## bare NiSi(010), in the setting Pnma, whose b is the shortest axis, surface Ni atom (bonded to 4 Si, and to Se of the adsorbate; 0.2 Å above the adsorbate-free surface's top heavy atom) beside intact adsorbed H2Se, coverage 0.89 per nm²
r2SCAN on r2SCAN+rVV10 geometries results
remark: the thin slab distorts; the surface is metastable, as it has a lower form; at best metastable, as a reacted form is lower
ground-state partial charge on Ni from Bader analysis: -0.41 e
final-state Bader charge of Ni, including the core-hole charge: -0.03 e

## clean (110)-oriented NiAl surface, surface Ni atom (bonded to 6 Al and 4 Ni, and to Cl of the adsorbate; 0.2 Å below the adsorbate-free surface's top heavy atom; one of 2 alike) beside reacted SOCl2 (split into OS (on Al and Ni) and 2 × Cl (on Al and Ni)), coverage 1.08 per nm²
r2SCAN on r2SCAN+rVV10 geometries results
remark: other products may be lower
ground-state partial charge on Ni from Bader analysis: -1.40 e
final-state Bader charge of Ni, including the core-hole charge: -0.64 e
spread of initial-state Ni 2p3/2 binding-energy shifts over like sites (maximum minus minimum): 0.09 eV